DFT results

Task: estimate the DFT (PBEsol) result for a neutral Ga-site vacancy (14-fold site) in Ir3PtGa4 (P4/mmm, No. 123) (32-atom supercell, elemental reference states).
Answer: ΔEf 1.97 eV

Q: What does SG4 give for a neutral S-site vacancy in ZrSHCl (R3m, No. 160) (28-atom supercell, elemental reference states) (remark: doubtful: it includes the strain energy of another functional's geometry)?
A: The ΔEf is 3.24 eV.

Task: estimate the DFT (PBEsol) result for a neutral Sb-on-Au antisite in Au2Ga2Sb (P63/mmc, No. 194) (30-atom supercell, elemental reference states).
Answer: ΔEf 0.90 eV

Task: estimate the r²SCAN+SOC result for a neutral Al-site vacancy (next to 2 As and 2 Sb) in In2AlAsSb2 (Pm, No. 6) (24-atom supercell, elemental reference states) (remark: doubtful: it includes the strain energy of another functional's geometry).
Answer: ΔEf 2.67 eV

Q: What does r²SCAN+rVV10 give for a neutral Ti-on-Mo antisite (next to 6 Mo and 2 Ti) in TiMo8 (I4/mmm, No. 139) (27-atom cell, Ti-rich growth conditions)?
A: The ΔEf is -0.34 eV.

Task: estimate the DFT (PBEsol) result for a neutral La-site vacancy in LaGaSe2 (Pmc21, No. 26) (32-atom supercell, elemental reference states).
Answer: ΔEf 5.63 eV

Q: What does DFT (r2SCAN) give for a neutral S-on-Se antisite (next to 2 Nb and 1 Pd) in PdNb2S2Se4 (C2/m, No. 12) (27-atom supercell, elemental reference states) (remark: doubtful: it includes the strain energy of another functional's geometry)?
A: The ΔEf is -0.24 eV.

Q: What does DFT (LDA) give for a neutral O vacancy (2-fold site) in K3NaMo2O8 (P-3m1) (42-atom cell, from the pure elements) (remark: doubtful: it includes the strain energy of another functional's geometry)?
A: The ΔEf is 4.98 eV.

Task: estimate the LAK result for a neutral In-on-Au antisite in AuInSn (F-43m, No. 216) (24-atom supercell, elemental reference states) (remark: doubtful: it includes the strain energy of another functional's geometry).
Answer: ΔEf 1.53 eV

Task: estimate the MACE-MPA-0 (machine-learned potential) result for a neutral S-on-Ni antisite in FeCoNi4S8 (I-4m2) (28-atom cell, from the pure elements).
Answer: ΔEf 2.33 eV

Task: estimate the DFT (PBEsol) result for a neutral Ba-site vacancy (next to 4 Ba and 4 Ca) in Ba9SrCa2 (P4/mmm, No. 123) (24-atom supercell, elemental reference states).
Answer: ΔEf 1.26 eV

Task: estimate the DFT (r2SCAN) result for a neutral Cu vacancy (next to 8 Al and 3 Pt) in PtNiCu2Al6 (P3m1) (30-atom cell, from the pure elements).
Answer: ΔEf 0.81 eV

Task: estimate the PET-OMat-S (machine-learned potential) result for a neutral P-on-Se antisite (site 2 of 2) in Y6GeP2Se3 (P-1, No. 2) (36-atom supercell, elemental reference states).
Answer: ΔEf 0.51 eV

Task: estimate the DFT (r2SCAN) result for a neutral Sb-site vacancy (next to 3 Ga and 1 In) in In2GaPSb2 (P3m1, No. 156) (24-atom supercell, elemental reference states).
Answer: ΔEf 2.97 eV

Q: What does BEEF-vdW give for a neutral Se-on-S antisite (site 3 of 4) in CdZn5S4Se2 (Pm, No. 6) (24-atom supercell, elemental reference states)?
A: The ΔEf is 0.32 eV.

Task: estimate the DFT (r2SCAN) result for a neutral Zr vacancy in a sheet of ZrVTe4 (36-atom cell, from the pure elements).
Answer: ΔEf 4.66 eV

Task: estimate the DFT (r2SCAN) result for a neutral I-on-Br antisite in Na3BrI2 (Immm, No. 71) (30-atom supercell, elemental reference states).
Answer: ΔEf 0.56 eV

Q: What does DFT (r2SCAN) give for a neutral vanadium-site vacancy in InVO4 (Pnc2, No. 30) (24-atom supercell, elemental reference states)?
A: The ΔEf is 15.63 eV.

Task: estimate the MACE-MPA-0 (machine-learned potential) result for a neutral Si-on-Au antisite in AuCu4Si (C2/m, No. 12) (24-atom supercell, elemental reference states).
Answer: ΔEf 0.02 eV

Q: What does DFT (PBEsol) give for a neutral Ga-on-P antisite (site 1 of 4) in Ga5Al2P4Sb3 (Cm) (42-atom cell, from the pure elements) (remark: doubtful)?
A: The ΔEf is 1.93 eV.

Task: estimate the hybrid DFT (HSE06) result for a neutral P-on-Ru antisite in YbRu2P2 (I4/mmm, No. 139) (25-atom supercell, elemental reference states) (remark: doubtful: it includes the strain energy of another functional's geometry).
Answer: ΔEf 3.77 eV

Q: What does hybrid DFT (HSE06) give for a neutral Sn-site vacancy (site 1 of 6) in ordered Sn0.6Ge0.1Si0.3 (R3m, No. 160) (30-atom supercell, elemental reference states) (remark: doubtful: it includes the strain energy of another functional's geometry)?
A: The ΔEf is 3.17 eV.

Task: estimate the PET-OMat-S (machine-learned potential) result for a neutral Ti-on-Hf antisite in HfTi6Sn4 (R-3m, No. 166) (44-atom supercell, elemental reference states).
Answer: ΔEf 0.39 eV

Q: What does DFT (r2SCAN) give for a neutral Cl-site vacancy (site 1 of 3) in Cs2AgCl3 (Pnma, No. 62) (48-atom supercell, elemental reference states)?
A: The ΔEf is 3.90 eV.